First-principles data

At the DFT (PBE) level, FeSi-type CoSi (biaxially strained by -0.5% in the (001) plane) shows a mass density of 6.692 g/cm^3, an average nearest-neighbor distance ⟨d<sub>NN</sub>⟩ of 2.312 Å, a smallest first-neighbour distance of cobalt of 2.312 Å, a maximum distance from Co to its first-shell neighbors of 2.727 Å and an ε<sub>⊥</sub> (normal to the (001) plane) of 0.404 %. Measurements on unstrained CoSi (cubic, P213) find a density of 6.65 g/cm³.